* InScYN3(100) in #129, d_slab = 8.3 Å: HSE06 hybrid DFT calculated energy gap 0.58 eV
* PtLaAs(11-20) in #187, d_slab = 6.5 Å: r2SCAN meta-GGA calculated energy gap 0.00 eV